Task: estimate the r²SCAN result for γ-P3N5 [Imm2].
Answer: F_vib including zero-point energy at 50 K 121 meV atom⁻¹, F_vib including zero-point energy at 100 K 121 meV atom⁻¹, F_vib including zero-point energy at 200 K 118 meV atom⁻¹, F_vib including zero-point energy at 298 K 112 meV atom⁻¹, F_vib including zero-point energy at 600 K 67 meV atom⁻¹ and F_vib including zero-point energy at 1000 K -40 meV atom⁻¹

Task: estimate the r²SCAN result for calcium copper oxide (Ca2CuO3) [Immm, #71].
Answer: F_vib including zero-point energy at 50 K 56 meV atom⁻¹, F_vib including zero-point energy at 100 K 55 meV atom⁻¹, F_vib including zero-point energy at 200 K 46 meV atom⁻¹, F_vib including zero-point energy at 298 K 29 meV atom⁻¹, F_vib including zero-point energy at 600 K -63 meV atom⁻¹ and F_vib including zero-point energy at 1000 K -241 meV atom⁻¹

Task: estimate the r²SCAN result for barium calcium gallium fluoride (BaCaGaF7) [P2/c, #13].
Answer: F_vib including zero-point energy at 50 K 48 meV atom⁻¹, F_vib including zero-point energy at 100 K 45 meV atom⁻¹, F_vib including zero-point energy at 200 K 32 meV atom⁻¹, F_vib including zero-point energy at 298 K 10 meV atom⁻¹, F_vib including zero-point energy at 600 K -98 meV atom⁻¹ and F_vib including zero-point energy at 1000 K -299 meV atom⁻¹

Task: estimate the r²SCAN result for cobalt manganese selenide (Co2MnSe4) [C2/m, #12].
Answer: F_vib including zero-point energy at 50 K 31 meV atom⁻¹, F_vib including zero-point energy at 100 K 28 meV atom⁻¹, F_vib including zero-point energy at 200 K 10 meV atom⁻¹, F_vib including zero-point energy at 298 K -18 meV atom⁻¹, F_vib including zero-point energy at 600 K -149 meV atom⁻¹ and F_vib including zero-point energy at 1000 K -382 meV atom⁻¹